SevenNet-0 (machine-learned potential) gives ZrHf3O8 [P2/m] a bulk modulus of 192 GPa.
PBE gives fcc Fe (remark: not the ground state) a bulk modulus of 212 GPa. Measurements on it find a bulk modulus of 127 GPa (fcc, zero-pressure value from linear pressure fit, synchrotron X-ray diffraction).
PET-OMat-S (machine-learned potential) gives Cu2CoSiTe4 [I-42m] (remark: not the ground state) a bulk modulus of 49 GPa.
PET-OMat-S (machine-learned potential) predicts that In2GaAl2Sb5 [Imm2] has a bulk modulus of 42 GPa.
PET-MAD-S 1.6 (machine-learned potential) predicts that cubic SrSnO3 has a bulk modulus of 160 GPa.
PBEsol gives LiCu4BiO4 [C2] a bulk modulus of 64 GPa.
PET-OMat-S (machine-learned potential) gives La6AlPb [P4/mmm] a bulk modulus of 38 GPa.
PET-OMat-S (machine-learned potential) gives MnS [Fm-3m] (remark: not the ground state) a bulk modulus of 61 GPa. As measured, it has a bulk modulus of 81 GPa (alabandite, XRD under pressure).
MACE-MPA-0 (machine-learned potential) gives Mg2CdZnO4 [Pm] a bulk modulus of 102 GPa.
MACE-MPA-0 (machine-learned potential) predicts that Mg3Cu5O8 [Pm] has a bulk modulus of 120 GPa.
PBE predicts that ZrTaN2 [P-3m1] has a bulk modulus of 266 GPa.
PBE gives Al4NP2As [R3m] a bulk modulus of 86 GPa.